Within r2SCAN, N on O's site next to Zn on In's site in bixbyite In2O3 (Ia-3) (charge +3, C1 symmetry, atom: the defect's N, with 2 O and 1 Zn as neighbours) is found to have a largest principal self-force constant with all other atoms frozen of 41.8 eV/Å², an on-site force constant along the intermediate principal axis (all other atoms fixed) of 29.8 eV/Å² and a smallest eigenvalue of the on-site force-constant matrix with all other atoms held fixed of 5.10 eV/Å². Within r2SCAN, the Ge vacancy (VGe) in alpha-quartz GeO2 (μ_tot(q = -1) = 1 μB, μ_tot(q = -2) = 0 μB, q = -1 in a metastable atomic configuration) (remark: one charge is never the lowest (negative U)) is found to have a generalised configuration coordinate offset ΔQ between the -1 and -2 charge states of 7.41 amu^½ Å and a maximum ionic displacement between the -1 and -2 charge states of 1.01 Å. CCHC* → CHC* + C* on C-precovered Rh(111) (4.0 C/nm²) (A = 1.01 nm²) was studied in rev-vdW-DF2 (remark: the layer rearranges into a higher form than its reference, and a lower one may exist), where its length of the breaking C-C bond at the TS equals 2.19 Å, its imaginary frequency of the transition state (magnitude, rigid slab) equals 285 cm-1, its Bader charge on the adsorbate in the transition state (net) equals -0.61 e and its ZPE difference between transition state and initial state equals -0.10 eV. Within r2SCAN, an O atom (bonded to 2 In and 1 Ga; 3.55 Å from the defect) at interstitial H (charge +1; as a hydroxyl; nearest metals In at 2.6 Å, In at 2.6 Å, In at 3.0 Å, In at 3.4 Å and In at 3.4 Å) in amorphous indium gallium oxide with an atomic In:Ga ratio of 1:1 (remark: such values missed their lab check; a learned potential made the glass; the sign means little, as η is near 1) is found to have a ¹⁷O C_Q of -2.59 MHz and an asymmetry parameter of the nuclear quadrupole interaction of 0.92. Within HSE06, the La-W pair (LaZr–WHf) in HfZrO4 (Pc) (polar orthorhombic phase, Hf and Zr in alternate (001) planes, charge -3, spin 1, about C1 symmetry, nucleus: O with 1 Hf at 2.02 Å, 1 W at 2.10 Å and 1 La at 2.40 Å, 2.1 Å from the atom with the most spin) is found to have an isotropic hyperfine interaction with the oxygen-17 nucleus of -0.58 MHz, an electron–nuclear dipolar coupling constant T for ¹⁷O (A∥ = A_iso + 2T) of 2.39 MHz, a local spin population from Voronoi analysis of 0.085 electrons and a p-projected spin magnetization within the atom's PAW sphere of 0.025 electrons. Within optB86b-vdW on r²SCAN geometries, Rh impurity in cubic TiC (Fm-3m) (Δμ_i ≤ 0 and vacancy E_f ≥ 0 as the only bounds on the rich limits, no limits from other compounds) (remark: the same calculation in r2SCAN missed its lab check; this route is in doubt) is found to have an equilibrium E_a for Ti-vacancy-assisted diffusion from the ground-state site, Ti-rich of 9.50 eV and an activation energy for Ti-vacancy-mediated diffusion at equilibrium under C-rich conditions, referenced to the most stable site of 8.64 eV. Within HSE06-D3(BJ) on r²SCAN+rVV10 geometries, one P atom on free-standing monolayer 1H-MoS2 with O in place of one S of the upper face (remark: r2SCAN+rVV10 missed the one such barrier measured; bonds of the sheet break open; partly strain, at r2SCAN+rVV10's lattice constant) is found to have a ΔE from the free atom to the saddle point for through-sheet diffusion of 2.06 eV and a ΔE_TS (permeation, pristine-sheet adatom reference) of 2.94 eV. Within RPBE, a lone Al adatom on 3% biaxially compressed Pt(111) (remark: the same calculation in r2SCAN+rVV10 missed its lab check on metal adatoms; probably depends on the cell's size) is found to have an E_ads (vs. isolated atom, negative = bound) of -4.328 eV. An Al dopant on a Ti site (AlTi) in anatase TiO2 (I4_1/amd) (total magnetic moment 2 μB for q = +1 and 1 μB for q = 0) was studied in HISS (remark: the same atoms are lower as another defect; such values missed their lab check), where its E_em^vert (e⁻ capture, initial q = +1) equals 1.63 eV. The Mg_Mo + C_i defect complex in cubic Mo (Im-3m) (cell with 108 lattice sites, defect–defect distance 1.97 Å, 4 bridging host atoms, C 5-fold coordinated to Mo) was studied in r2SCAN, where its V_rel(pair) − ΣV_rel(isolated defects) equals -2.2 Å³, its maximum displacement d_max of the host atoms equals 0.37 Å, its q_Bader(Mg) equals 1.51 e, its minimum Mg-Mo distance equals 2.64 Å, its off-centre shift of magnesium relative to its lattice site equals 0.38 Å and its q_Bader(C) equals -1.58 e. the Mo-decorated coherent Ir(111)/Ru(0001) interface (interfacial solute density of one atom per 0.77 nm², 1:1 surface cells in coincidence at 0°, ruthenium layer strained by 0.5% and 0.5%) was studied in r2SCAN (remark: not checked against measurements; an idealized interface, with no sites tried inside the Ru; the conductor would break within itself first), where its free-surface segregation energy of a solute from a substitutional site in bulk Ir to the Ir fracture surface (negative if bound) equals -0.33 eV. An O atom (bonded to 4 In at 2.14 to 2.44 Å) in amorphous indium gallium zinc oxide with an atomic ratio of In:Ga:Zn = 3:2:1 (non-defective cell, melt-quench realization 4) was studied in r2SCAN (remark: such values missed their lab check; a learned potential made the glass), where its ¹⁷O C_Q equals 3.33 MHz and its asymmetry parameter of the nuclear quadrupole interaction equals 0.71. gas-phase ligand exchange between Ti(CH3)Cl3 and SiH2I2 to form TiCl3I and SiH2ICH3 was studied in transition-state theory with Eckart tunneling on PBE0-D3(BJ)//ωB97X-D3(BJ) (remark: not checked against measurements), where its log10 k at 100 °C (high-pressure limit, k in cm³ molecule⁻¹ s⁻¹) equals -29.5, its log10 k at 200 °C (high-pressure limit, k in cm³ molecule⁻¹ s⁻¹) equals -26.8, its log10 k at 300 °C (high-pressure limit, k in cm³ molecule⁻¹ s⁻¹) equals -25.0 and its log10 k at 400 °C (high-pressure limit, k in cm³ molecule⁻¹ s⁻¹) equals -23.7. Fe in an interstitial position (Fe_i) in c-BN (net charge: -1, unpaired electrons: 1, free-carrier scattering omitted) was studied in HSE06 (partly with r²SCAN force constants) + T-matrix and Boltzmann transport (remark: the same calculation in r2SCAN missed its lab check on dopants that give free carriers; the defect's scattering is probably a little low; leaves out scattering by the defect's spin or reorientation; may not be converged in the phonon mesh; from a small supercell, whose images affect the defect strongly), where its critical defect density n_c for a 10% loss of lattice thermal conductivity (LTC) at room temperature equals 1.9e+18 cm^-3 and its critical defect density n_c for a 50% loss of lattice thermal conductivity (LTC) at room temperature equals 2.7e+19 cm^-3. Within PBEsol (partly with r²SCAN force constants) + T-matrix and Boltzmann transport, a Ti dopant on a Mg site (TiMg) in rock-salt MgO (1 × 10²⁰ cm⁻³ defects in the +1 charge state, 1 unpaired electron each, excluding scattering by free carriers) (remark: the same calculation in r2SCAN missed its lab check on dopants that give free carriers; leaves out scattering by the defect's spin or reorientation; sensitive to a small gap between the defect's levels) is found to have a κ_lat at room temperature with the defects modeled as pure mass disorder of 48.6 W/m·K. An In atom (bonded to 5 O; 3.36 Å from the defect) at an O vacancy (charge +2; the missing O was bonded to 2 Ga and 2 Zn; nearest metals Ga at 1.7 Å, Zn at 2.1 Å, Ga at 2.5 Å, Zn at 2.7 Å and Ga at 3.1 Å) in reduced-density amorphous InGaZnO4 (ρ = 4.75 g cm⁻³) was studied in r2SCAN (remark: not checked against measurements; a learned potential made the glass; includes a lasting rearrangement of the glass; without the cell's charged background, about 0.2 eV higher per unit of positive charge; with the core hole its sign may differ), where its In 1s binding energy shift without final-state effects, relative to the In average in the defect-free film equals 0.47 eV and its In 1s binding energy shift without final-state effects, relative to the same atom in the absence of the defect equals 0.09 eV. Within r²SCAN+rVV10, the reaction AsH2C(CH3)3(g) + CH3* → AsHC(CH3)3* + CH4(g) (exchange with a surface group; the molecule's H atom bonds to the surface group's C atom, and the rest of the molecule stays on the surface) at a surface Al atom on otherwise bare AlSb(110) (neighbouring Sb capped by H, 1.61 nm² simulation cell) (remark: not checked against measurements) is found to have an activation barrier relative to the adsorbed state of 1.22 eV, a TS energy vs. separated reactants of -0.03 eV and a reverse reaction barrier relative to the adsorbed product state of 1.01 eV. A Zn atom (bonded to 4 O; 2.45 Å from the defect) at interstitial H (charge -1; as a hydroxyl; nearest metals Zn at 2.5 Å, Zn at 2.6 Å, Zn at 3.0 Å, Ga at 3.0 Å and Zn at 3.2 Å) in amorphous gallium zinc oxide with an atomic Ga:Zn ratio of 1:1 was studied in r2SCAN (remark: not checked against measurements; a learned potential made the glass; metals trap two of the electrons; without the cell's charged background, about 0.2 eV higher per unit of positive charge; with the core hole its sign may differ), where its Zn 1s binding energy shift without final-state effects, relative to the Zn average in the defect-free film equals 0.46 eV and its Zn 1s binding energy shift without final-state effects, relative to the same atom in the absence of the defect equals 0.15 eV. Within HSE06, a Si vacancy near the interface of SiO2 on Si(111) (1.5 Å into the Si from interface 2, at a site bonded to 4 Si) (remark: one site in one model; includes a wider rearrangement of the stack; the carrier is trapped on other atoms nearby; this method missed its lab check) is found to have an optical (vertical) transition level ε_opt(0→-1) above the valence band edge of Si of 1.23 eV, a reorganization energy in the final charge state, q = 0 → -1 of 0.17 eV, an optical (vertical) transition level ε_opt(-1→0) above the valence band edge of Si of 0.87 eV, a reorganization energy in the final charge state, q = -1 → 0 of 0.19 eV and a mass-weighted structural difference between the equilibrium geometries in charge states 0 and -1 of 2.7 amu^½ Å. Within PBEsol on r²SCAN geometries, substitutional In on the Ti site in amorphous Ti38B25N37 (site-averaged) (remark: not checked against measurements; a learned potential made the glass) is found to have a substitutional defect formation energy (bulk In and bulk Ti reservoirs) of 4.40 eV. Within r2SCAN, the Mo-H pair (Mo_W–H_i) in 2H-WS2 (2H polytype, at the measured lattice, charge 0, Cs symmetry, local vibrational mode: the 2nd highest of 4, a bend or wag of H across its bond to S) is found to have a fraction of the mode's kinetic energy localized on the defect's H atom of 0.96, a fraction of the mode's kinetic energy on one S atom 1.40 Å from the defect H atom of 0.04 and a vibration angle of the defect's H atom with respect to the c-axis of 43 °. The Ge-Si pair (GeLa–SiLa) in A-La2O3 (charge +1, spin 1/2, about C1 symmetry, nucleus: La with 7 O at 2.31 to 3.01 Å, 4.88 Å from the atom with the most spin) was studied in r²SCAN on HSE06 geometries (remark: this charge is never the stable one; the isotropic part lacks core polarization), where its isotropic hyperfine constant a_iso of ¹³⁹La equals 15.4 MHz and its lanthanum-139 axial hyperfine parameter b (with A∥ = a + 2b) equals 2.71 MHz. The ligand transfer F* + TiCl4 → Cl* + TiFCl3, which hands Cl to a top Ga atom (originally bonded to 3 F and 2 O; already with 2 Cl in place of as many F) on fluorinated β-Ga2O3 (010) surface with an F coverage of 11.6 nm⁻² (cell area 1.37 nm²) was studied in RPBE//r²SCAN+rVV10 (remark: not checked against measurements; the ligand ends on another atom; the surface is metastable, as it has a lower form), where its ΔE_r from the lowest-energy bound state found to the separated products equals -0.25 eV. Within r²SCAN with a full core hole, an O atom (neighbours Ga at 1.84 Å (which has 4 O), Ga at 1.86 Å (5 O), Ga at 1.96 Å (5 O)) in amorphous gallium zinc oxide with an atomic Ga:Zn ratio of 2:1 (defect-free quenched configuration #8, spectral broadening 1 eV, measured ZnO peak used as the energy calibration standard) (remark: such values missed their lab check; a learned potential made the glass) is found to have an E_onset (O K-edge, σ = 0.25 Mb) of 533.15 eV, a center of mass of the O K-edge XAS spectrum between 528 and 548 eV of 539.06 eV, a position of the 1st of 3 absorption peaks at the O K edge of 535.0 eV, a photon energy of O K-edge absorption peak 2 of 3 of 538.9 eV and an O K-edge absorption peak energy (3rd of 3 peaks) of 544.1 eV.